First-principles data

## cubic PuPt5 (F-43m, #216)
DFT (r2SCAN) results
remark: not the ground state
N(E) within ~0.4 eV of EF: 1.226 states/eV per atom
DOS spin polarization near EF: 44.63 %
largest atomic spin magnetic moment: 4.570 μB

## Ti2TaNb3 (P-1)
PET-OMAD-S (machine-learned potential) results
V/N: 17.1 Å³/atom

## Ca3Ni2Ga3 (P-1), neutral Ca vacancy (14-fold site), 32-atom cell
hybrid DFT (HSE06) results
N(E) within ~0.4 eV of EF: 0.441 states/eV per atom

## monoclinic CdZn4SeTe4 (Cm, #8), Ag dopant on a Cd site, site fraction 1/5
DFT (LDA) results
remark: doubtful: it includes the strain energy of another functional's geometry
substitutional energy: 1.22 eV

## monoclinic Sc4In2AlN7 (C2/m, #12), neutral Sc on the In site, calculated in a cell of 42 atoms
hybrid DFT (HSE06) results
theoretical maximum gap around the Fermi energy: 2.026 eV
theoretical ε(lowest unoccupied) − ε(highest occupied): 2.026 eV

## IrNiSi4 (R-3m), Ge substituting for Si (4-fold site), 1 in 16
rev-vdW-DF2 results
remark: doubtful: it includes the strain energy of another functional's geometry
substitutional energy: 0.54 eV

## tetragonal Mg6CrNiO8 (P4/mmm, #123), neutral vacancy on the O sublattice (next to 4 Mg and 2 Ni), 32-site supercell, all Δμ = 0 relative to the elemental phases
DFT (r2SCAN) results
formation energy E_f: 5.55 eV

## trigonal CrTi2MoN4 (P3m1, #156), (11-20) surface, slab thickness = 4.2 Å
DFT (PBEsol) results
⟨dNN⟩: 1.967 Å
distance between the top and bottom atomic planes of the slab: 2.780 Å
shortest interatomic distance: 1.869 Å

## TiCr2 (Fd-3m), Sb substituting for Cr, 1 in 16
BLYP results
remark: doubtful: it includes the strain energy of another functional's geometry
substitutional energy: 1.01 eV

## trigonal VMoC (P3m1, #156)
hybrid DFT (HSE06) results
N(E) within ~0.4 eV of EF: 0.396 states/eV per atom

## Mg2YPd5 (I4/mmm), neutral N interstitial, 32-atom cell
DFT (r2SCAN) results
N(E) within ~0.4 eV of EF: 0.290 states/eV per atom

## tetragonal Sc3AuAl2 (P4/mmm, #123), (1 1 0) surface, slab thickness = 4.8 Å
DFT (PBEsol) results
work function φ: 3.47 eV